First-principles data

Crystal & Space group & Method & m_e* [m_e] \\
\hline
LiCaP3O9 & P-1 & r²SCAN & 0.55 \\
MgSnSi2O6 & C2/c & r²SCAN & 1.20 \\
Na2TlGaBr4 & No. 10 & r²SCAN+rVV10 & 0.60 \\
C10H13N5OS & C2 & r²SCAN+rVV10 & 7.50 \\